Simulation summary

Calculations on the etch step (*O)2SiF2 + HF(g) + MeOH(g) → (*O)SiF3 + *OH + CH3OH(g) (HF breaking the Si-O back bond, with MeOH as the proton's relay) on hydroxylated (0001) surface of α-quartz SiO$_{2}$ with 9.7 geminal Si-OH groups per nm² (1.44 nm² surface cell) with transition-state theory on HSE06-D3(BJ)//r2SCAN+rVV10 (remark: r2SCAN+rVV10 missed its lab check on barriers; a higher saddle may lie on the way; a lower path may exist) yield a log10 of the forward rate constant (s⁻¹) at 25 °C, starting from the adsorbed reactant of -18.3, a log10 of the forward rate constant (s⁻¹) at 250 °C, starting from the adsorbed reactant of -5.6 and a log10 of the forward rate constant (s⁻¹) at 600 °C, starting from the adsorbed reactant of 1.1.
With transition-state theory on rev-vdW-DF2//r2SCAN+rVV10, we obtain for the reaction Pb (adatom) + Ge (top layer) → Pb (top layer) + Ge (adatom) (an adatom's exchange into the top layer) on 2×1 reconstruction of the clean Ge(001) surface (2.56 nm² surface cell) (remark: not checked against measurements) a log10 k (k in s⁻¹) at 300 °C of 2.7, a log10 k (k in s⁻¹) at 400 °C of 4.1 and a log10 k (k in s⁻¹) at 500 °C of 5.2.
Calculations on the reaction O-InMe2* + H2O → O-InMe(OH)* + CH4 (co-reactant's ligand exchange; following O-H* + InMe3 → O-InMe2* + CH4; the grafted In is bonded to one O and one OH of the surface) on hydroxylated α-Al$_{2}$O$_{3}$(0001), with 15.3 bridging OH per nm² (1.37 nm² supercell) with transition-state theory on r2SCAN+rVV10 (remark: this method missed its lab check on barriers) yield a log_10 k(300 °C) for barrier crossing by the adsorbed reactant (k in s⁻¹) of 5.4 and a log_10 k(400 °C) for barrier crossing by the adsorbed reactant (k in s⁻¹) of 6.6.
Calculations on the reaction GeH3SiH3(g) + H* → GeH3* + SiH4(g) (exchange with a surface group; the molecule's Ge atom gives one of its own H atoms to the leaving group, and takes the surface's) at a surface Ge atom next to Si on H-covered Si(001)-2×1 (2.36 nm² cell) with transition-state theory on HSE06-D3(BJ)//r2SCAN+rVV10 (remark: not checked against measurements) yield a log_10 k(800 °C) for barrier crossing by the adsorbed reactant (k in s⁻¹) of 6.4 and a log_10 k(1000 °C) for barrier crossing by the adsorbed reactant (k in s⁻¹) of 7.5.
With transition-state theory on HSE06-D3(BJ)//r2SCAN+rVV10, we obtain for the reaction Cr(CO)6 → Cr(CO)5* + CO (neutral ligand's displacement) on β-Si$_{3}$N$_{4}$(0001) with mixed NH$_{2}$ (6.0 per nm²) and NH (6.0 per nm²) termination (1.50 nm² surface cell) (remark: not checked against measurements) a base-10 logarithm of the rate constant (s⁻¹) at 300 °C, with the adsorbed state as the initial state of -0.7 and a base-10 logarithm of the rate constant (s⁻¹) at 400 °C, with the adsorbed state as the initial state of 1.4.
Calculations on the reaction Si2H5* → SiH(SiH3)* + H* (decomposition of an adsorbed fragment; the group's H moves to a surface Ge atom that is bonded to its site, and its Si atom bonds to a surface Ge atom that is bonded to its site) at neighbouring atoms of two dimers in one row (Ge-Si2H5 and Ge-H) on otherwise clean Ge(001)-2×1 (2.56 nm² cell) with transition-state theory on RPBE//r2SCAN+rVV10 (remark: r2SCAN+rVV10 missed its lab check on barriers; a state with two lone dangling bonds may have a lower, spin-polarized form; this method's largest rise lies between other states) yield a decadic logarithm of the kinetic constant in 1/s from the starting configuration of the reaction path at 300 °C of 7.9, a decadic logarithm of the kinetic constant in 1/s from the starting configuration of the reaction path at 400 °C of 8.7 and a decadic logarithm of the kinetic constant in 1/s from the starting configuration of the reaction path at 500 °C of 9.3.
Calculations on the reaction O-H* + ZrCp(NMe2)3 → O-Zr(C5H5)(NMe2)2* + HNMe2 (first ligand exchange) on hydroxylated HfO$_{2}$($\bar{1}$11) (monoclinic) with 2.3 terminal OH, 2.3 bridging OH and 2.3 H$_{2}$O per square nanometre (1.31 nm² surface cell) with transition-state theory on ωB97M-V//r2SCAN+rVV10 (remark: r2SCAN+rVV10 missed its lab check on barriers) yield a base-10 logarithm of the rate constant (s⁻¹) at 100 °C, with the adsorbed state as the initial state of 10.8, a base-10 logarithm of the rate constant (s⁻¹) at 200 °C, with the adsorbed state as the initial state of 11.3, a base-10 logarithm of the rate constant (s⁻¹) at 300 °C, with the adsorbed state as the initial state of 11.6 and a base-10 logarithm of the rate constant (s⁻¹) at 400 °C, with the adsorbed state as the initial state of 11.9.
With transition-state theory on RPBE//r2SCAN+rVV10, we obtain for the reaction N2H4(g) → N2H3* + H* (dissociative adsorption; N2H3 goes to the In atom and H to the N atom) at two bonded surface atoms (bare In and bare N) on clean InN(10$\bar{1}$0) surface (1.61 nm² surface cell) (remark: r2SCAN+rVV10 missed its lab check on barriers) a base-10 logarithm of the rate constant (s⁻¹) at 400 °C, with the adsorbed state as the initial state of 9.2, a base-10 logarithm of the rate constant (s⁻¹) at 550 °C, with the adsorbed state as the initial state of 9.9 and a base-10 logarithm of the rate constant (s⁻¹) at 700 °C, with the adsorbed state as the initial state of 10.5.
With transition-state theory on rev-vdW-DF2//r2SCAN+rVV10, we obtain for the reaction SiCl4 → SiCl3* + Cl* (dissociative adsorption) on pristine Cu(111) surface (0.88 nm² surface cell) (remark: r2SCAN+rVV10 missed its lab check on barriers) a base-10 logarithm of the rate constant (s⁻¹) at 300 °C, with the adsorbed state as the initial state of 5.9 and a base-10 logarithm of the rate constant (s⁻¹) at 400 °C, with the adsorbed state as the initial state of 7.0.
With transition-state theory on HSE06-D3(BJ)//r2SCAN+rVV10 with a ωB97M-V cluster correction, we obtain for the etch step (*Si)GeCl3 + HF(g) + H2O(g) → *SiH + GeCl3F(g) + H2O(g) (HF breaking the last Ge-Si back bond, with H2O as the proton's relay) on slab of Si(111) whose top-layer atoms are each capped with one H (1.15 nm² surface cell) (remark: r2SCAN+rVV10 missed its lab check on barriers) a log10 of the forward rate constant (s⁻¹) at 25 °C, starting from the adsorbed reactant of -38.5, a log10 of the forward rate constant (s⁻¹) at 250 °C, starting from the adsorbed reactant of -17.4 and a log10 of the forward rate constant (s⁻¹) at 600 °C, starting from the adsorbed reactant of -6.3.
With transition-state theory on rev-vdW-DF2//r2SCAN+rVV10, we obtain for the reaction GaCl3(g) → GaCl2* + Cl* (dissociative adsorption; GaCl2 goes to the Sb atom and Cl to the Ga atom) at two bonded surface atoms (bare Ga and bare Sb) on clean GaSb(110) surface (1.58 nm² surface cell) (remark: r2SCAN+rVV10 missed its lab check on barriers) a base-10 logarithm of the rate constant (s⁻¹) at 400 °C, with the adsorbed state as the initial state of 7.0, a base-10 logarithm of the rate constant (s⁻¹) at 550 °C, with the adsorbed state as the initial state of 8.1 and a base-10 logarithm of the rate constant (s⁻¹) at 700 °C, with the adsorbed state as the initial state of 8.8.
Calculations on the reaction B(C2H5)3(g) + NH2* → NH(B(C2H5)2)* + C2H6(g) (exchange with a surface group; the two bonds swap partners) at a surface Ga atom on GaN(0001) with H background coverage around the reaction site (3/4 ML H, with an H-terminated Ga neighbour, 1.05 nm² supercell) with transition-state theory on rev-vdW-DF2//r2SCAN+rVV10 (remark: not checked against measurements; the surface rearranged as it relaxed) yield a log10 of the rate coefficient in s⁻¹ for the barrier crossing out of an intermediate at 700 °C of 6.4, a log10 of the rate coefficient in s⁻¹ for the barrier crossing out of an intermediate at 900 °C of 7.7 and a log10 of the rate coefficient in s⁻¹ for the barrier crossing out of an intermediate at 1100 °C of 8.6.
Calculations on the reaction N2H4 → NH2* + NH2* (dissociative adsorption) on pristine Ni(111) surface (0.83 nm² surface cell) with transition-state theory on rev-vdW-DF2//r2SCAN+rVV10 (remark: r2SCAN+rVV10 missed its lab check on barriers) yield a base-10 logarithm of the rate constant (s⁻¹) at 100 °C, with the adsorbed state as the initial state of 7.6, a base-10 logarithm of the rate constant (s⁻¹) at 200 °C, with the adsorbed state as the initial state of 8.8, a base-10 logarithm of the rate constant (s⁻¹) at 300 °C, with the adsorbed state as the initial state of 9.6 and a base-10 logarithm of the rate constant (s⁻¹) at 400 °C, with the adsorbed state as the initial state of 10.1.
With transition-state theory on HSE06-D3(BJ)//r2SCAN+rVV10, we obtain for the reaction Te (adatom) + As (top layer) → Te (top layer) + As (adatom) (an adatom's exchange into the top layer) on clean GaAs(110) surface (1.35 nm² surface cell) (remark: not checked against measurements) a log10 k (k in s⁻¹) at 400 °C of 7.1, a log10 k (k in s⁻¹) at 550 °C of 8.1 and a log10 k (k in s⁻¹) at 700 °C of 8.8.
With transition-state theory on rev-vdW-DF2//r2SCAN+rVV10, we obtain for the reaction O-H* + Sn(OMe)4 → O-Sn(OMe)3* + MeOH (first ligand exchange) on hydroxylated rutile SnO$_{2}$(110) at terminal and bridging OH coverages of 4.7 and 4.7 per nm² (1.29 nm² surface cell) (remark: r2SCAN+rVV10 missed its lab check on barriers; a barrierless path may exist; a lower path may exist; other bonds change too; sensitive to the slab's thickness; the products lie above the transition state) a base-10 logarithm of the rate constant (s⁻¹) at 100 °C, with the adsorbed state as the initial state of 6.8, a base-10 logarithm of the rate constant (s⁻¹) at 200 °C, with the adsorbed state as the initial state of 8.1, a base-10 logarithm of the rate constant (s⁻¹) at 300 °C, with the adsorbed state as the initial state of 8.9 and a base-10 logarithm of the rate constant (s⁻¹) at 400 °C, with the adsorbed state as the initial state of 9.5.
With transition-state theory on ωB97M-V//r2SCAN+rVV10, we obtain for the reaction CH3* + H* → CH4(g) (recombinative desorption) at two bonded surface atoms (Ga-CH3 and N-H) on otherwise clean Al$_{0.5}$Ga$_{0.5}$N(10$\bar{1}$0) surface (1.27 nm² surface cell) (remark: r2SCAN+rVV10 missed its lab check on barriers; one random arrangement of the alloy) a log10 k (k in s⁻¹) at 700 °C of 0.4, a log10 k (k in s⁻¹) at 900 °C of 2.6 and a log10 k (k in s⁻¹) at 1100 °C of 4.1.